First-principles data

1. a single Cu adatom at an A step (with a square microfacet), with Ru in every second site of its edge, of Cu(111): PBEsol (remark: the same calculation in r2SCAN+rVV10 missed its lab check on metal adatoms; the added element's arrangement is assumed) adsorption energy at the step's foot, from the free atom (negative if bound) -4.015 eV
2. single adatom of Cu at a step of type A (square microfacet) on Rh(111): r2SCAN+rVV10 (remark: this method missed its lab check on metal adatoms; the slab's magnetism may be an artefact) adsorption energy at the step's foot, from the free atom (negative if bound) -4.324 eV